First-principles data

With MACE-MPA-0+D3(BJ) (machine-learned potential), we obtain for a sheet of WMoTe3Se a mixing energy relative to isostructural WMoSe4 and WMoTe4 sheets of 10.57 meV per atom. Calculations on a sheet of WMoTeSe3 with rev-vdW-DF2 (remark: doubtful: it includes the strain energy of another functional's geometry) yield a mixing energy relative to isostructural WMoSe4 and WMoTe4 sheets of 9.329 meV per atom. With MACE-MPA-0+D3(BJ) (machine-learned potential), we obtain for an atomically thin sheet of ordered W0.5Mo0.5TeSe a mixing energy relative to isostructural WMoSe4 and WMoTe4 sheets of 11.22 meV per atom.